Q: What does rSCAN give for InGaSe<sub>2</sub>Te (Cm) (-2.25% (001) biaxial strain, out-of-plane dimension fixed)?
A: The computed VBM–CBM gap is 0.00 eV.